Computed values

r²SCAN gives NaBeSb (space group P4/nmm, no. 129) a harmonic mean of the directional hole effective masses of 0.248 m_0.
GGA-PBEsol gives K2CaZrSe4 (space group P2/m) a harmonic mean of the directional hole effective masses of 0.408 m_0.
TASK predicts that B5PAs3Sb (space group R3m, no. 160) (under biaxial strain of +1% in the (0001) plane) has a harmonic mean of the directional hole effective masses of 0.237 m_0.
mBJ predicts that Ca3Sc2O6 (space group I4/mmm, no. 139) has a harmonic mean of the directional hole effective masses of 1.436 m_0.
Experiment gives unstrained GaN (P63mc) a hole mass of 0.6 m_e (density-of-states). r²SCAN gives zinc blende GaN (space group F-43m, no. 216) (under uniaxial strain of +1.6% in the [110] direction) a harmonic mean of the directional hole effective masses of 0.414 m_0, a strain energy of 2.543 meV/atom and a σ (uniaxial, tension positive) of 4.533 GPa.
rev-vdW-DF2 gives B5H9 (space group I4mm, no. 107) (remark: doubtful) a harmonic mean of the directional hole effective masses of 2.198 m_0.
GGA-PBEsol gives CdB2O4 (space group I4/m, no. 87) (under uniaxial strain of -1.2% in the [001] direction) a harmonic mean of the directional hole effective masses of 1.464 m_0, a strain energy of 1.992 meV/atom and a σ (uniaxial, tension positive) of -4.670 GPa.
DFT-LDA predicts that WSSe (space group P-6m2, no. 187) (under biaxial strain of +1% in the (0001) plane) has a harmonic mean of the directional hole effective masses of 0.707 m_0.
mBJ gives Hg3PI3 (space group Pm, no. 6) (constrained to the Hg3AsI3 lattice) a harmonic mean of the directional hole effective masses of 0.510 m_0.
r²SCAN gives pyrite-type SiN2 (+2.4% strain along the [001] axis, no transverse cell relaxation) (remark: doubtful) a harmonic mean of the directional hole effective masses of 0.702 m_0.
rev-vdW-DF2 gives Al4Se4BrClI2 (space group P1) (on the lattice of Al4Te4BrClI2) (remark: doubtful) a harmonic mean of the directional hole effective masses of 1.002 m_0.
DFT-LDA predicts that 1T-HfSe2 has a harmonic mean of the directional hole effective masses of 0.228 m_0.
GGA-PBEsol predicts that SnGeSc4S8 (space group R3m, no. 160) has a harmonic mean of the directional hole effective masses of 0.781 m_0.
r²SCAN gives AgC2N3 (space group Pnma, no. 62) (under biaxial strain of -1.2% in the (100) plane) a harmonic mean of the directional hole effective masses of 1.195 m_0, a strain energy of 0.587 meV/atom and an average in-plane stress (tensile positive) of -0.266 GPa.
GGA-PBEsol predicts that Zr4Fe2Pt2SbAs3 (space group C2) (-3% biaxial strain in the (100) plane) has a harmonic mean of the directional hole effective masses of 1.457 m_0, a strain energy of 28.30 meV/atom and an average in-plane stress (tensile positive) of -8.485 GPa.
rVV10 predicts that C22H24S4 (space group P-1, no. 2) (remark: doubtful: the cell isn't fully relaxed) has a harmonic mean of the directional hole effective masses of 2.300 m_0.
DFT-LDA predicts that KRb5Cu2Br4 (space group C2/m, no. 12) (constrained to the KRb5Au2Br4 lattice) (remark: doubtful) has a harmonic mean of the directional hole effective masses of 1.868 m_0.
GGA-PBEsol gives Rb2KNaCu2P2 (space group Pm, no. 6) a harmonic mean of the directional hole effective masses of 1.755 m_0.
Experiment gives unstrained CdSiP2 (chalcopyrite, I-42d) a hole mass of 0.7 m_e. GGA-PBEsol predicts that CdSiP2 (space group I-42d, no. 122) (under uniaxial strain of -2.4% in the [110] direction) has a harmonic mean of the directional hole effective masses of 0.277 m_0, a strain energy of 4.096 meV/atom and a σ (uniaxial, tension positive) of -2.634 GPa.
r2SCAN+D3(BJ) gives NaH2I (space group P21/m) (remark: doubtful) a harmonic mean of the directional hole effective masses of 1.288 m_0.
mBJ predicts that Ag3AsSe3 (space group R3c, no. 161) (under biaxial strain of -0.75% in the (0001) plane) has a harmonic mean of the directional hole effective masses of 0.460 m_0.
rev-vdW-DF2 gives As2S2Se (space group R3m) (+0.5% biaxial strain in the (0001) plane) (remark: doubtful) a harmonic mean of the directional hole effective masses of 0.534 m_0.
vdW-DF-C09 predicts that NaBaHgBi (space group F-43m, no. 216) (+1.5% biaxial strain in (111), no Poisson relaxation) (remark: doubtful) has a harmonic mean of the directional hole effective masses of 0.220 m_0.
GGA-PBEsol gives Li2Nb2Se3S (space group P3m1, no. 156) a harmonic mean of the directional hole effective masses of 0.664 m_0, a modulus of rigidity (Hill average) of 53.82 GPa, a Young's modulus (Voigt–Reuss–Hill average) of 131.1 GPa, an elastic stiffness constant C11 of 172.2 GPa and an elastic stiffness constant C12 of 45.01 GPa.
TASK gives Cd3PbS3Se (space group Amm2, no. 38) a harmonic mean of the directional hole effective masses of 1.005 m_0 and a median photon energy of the optical transitions of 6.559 eV.
EV93 gives SnB2O3F2 (space group P31m) a harmonic mean of the directional hole effective masses of 1.596 m_0.
rVV10 predicts that C4H9N (space group P21/c, no. 14) (+2.25% shear, axes [100] and [010]) (remark: doubtful: the cell may not be fully relaxed) has a harmonic mean of the directional hole effective masses of 3.054 m_0.
SCAN predicts that Pb3MgS4 (space group P4/mmm, no. 123) (under biaxial strain of +2% in the (001) plane) has a harmonic mean of the directional hole effective masses of 0.154 m_0, a strain energy of 8.047 meV/atom and an average in-plane stress (tensile positive) of 2.507 GPa.
rVV10 predicts that C4Br2F6Te (space group C2/c, no. 15) (constrained to the C4Cl2F6Te lattice) (remark: doubtful) has a harmonic mean of the directional hole effective masses of 2.027 m_0.
DFT-LDA predicts that elpasolite Cs2NaYBr6 (space group Fm-3m) (remark: doubtful) has a harmonic mean of the directional hole effective masses of 1.155 m_0.
rVV10 gives CH4N2Se (space group Pmc21, no. 26) (remark: doubtful) a harmonic mean of the directional hole effective masses of 1.054 m_0.
r²SCAN predicts that Cs4CdZnGe2 (space group C2/m, no. 12) (under biaxial strain of +1.5% in the (001) plane) has a harmonic mean of the directional hole effective masses of 0.702 m_0, a strain energy of 1.189 meV/atom and an average in-plane stress (tensile positive) of 0.335 GPa.